Simulation summary

formula  system  functional  remark  ΔEB(O 1s, initial state) with respect to the pristine-film O average [eV]  initial-state O 1s core-level binding energy shift relative to the same atom in the defect-free structure [eV]
amorphous Ga-Zn oxide (Ga:Zn = 1:5)  O atom (bonded to 2 Ga and 1 Zn; 3.86 Å from the defect) at interstitial H (charge -1; as a hydroxyl; nearest metals Zn at 2.5 Å, Zn at 2.5 Å, Zn at 3.3 Å, Zn at 3.4 Å and Zn at 3.6 Å)  r2SCAN  not checked against measurements; a learned potential made the glass; it may ionize in a larger cell; metals trap two of the electrons, and in HSE06 such forms are almost never as stable as charge +1; without the cell's charged background, about 0.2 eV higher per unit of positive charge; with the core hole its sign may differ  0.21  -0.10
amorphous In-Ga-Zn-O (In:Ga:Zn = 3:2:1)  O atom (bonded to 2 In and 1 Ga; 2.89 Å from the defect) at an O vacancy with one H 2.0 Å away (charge -1; as H on metal; the missing O was bonded to 3 In and 1 Ga; the metals nearest to the vacant site are Ga at 1.8 Å, In at 1.8 Å, In at 2.2 Å, In at 2.4 Å and Ga at 3.8 Å)  r2SCAN  not checked against measurements; a learned potential made the glass; it may ionize in a larger cell; metals trap two of the electrons, and in HSE06 such forms are almost never as stable as charge +1; without the cell's charged background, about 0.2 eV higher per unit of positive charge; with the core hole its sign may differ  -0.07  -0.01
amorphous In-Ga-Zn-O (In:Ga:Zn = 2:3:1)  O atom (bonded to 1 In and 2 Ga; 3.95 Å from the defect) at an O vacancy holding one H (charge -1; as H on metal; the missing O was bonded to 2 In and 2 Ga; nearest metals In at 1.6 Å, In at 2.1 Å, Ga at 2.2 Å, Ga at 2.3 Å and Zn at 3.4 Å)  r2SCAN  not checked against measurements; a learned potential made the glass; metals trap two of the electrons, and in HSE06 such forms are almost never as stable as charge +1; without the cell's charged background, about 0.2 eV higher per unit of positive charge; with the core hole its sign may differ  0.07  -0.05
In-Ga-O in the amorphous phase (In:Ga at. ratio 2:1)  O atom (bonded to 2 In and 1 Ga; 2.45 Å from the defect) (the lower in shift of 2 such) at interstitial H (charge -1; as H on metal; nearest metals Ga at 1.6 Å, In at 2.1 Å, Ga at 3.0 Å, Ga at 3.1 Å and Ga at 3.4 Å)  r2SCAN  not checked against measurements; a learned potential made the glass; usually not the lowest form at this charge; without the cell's charged background, about 0.2 eV higher per unit of positive charge; with the core hole its sign may differ  -0.70  -0.22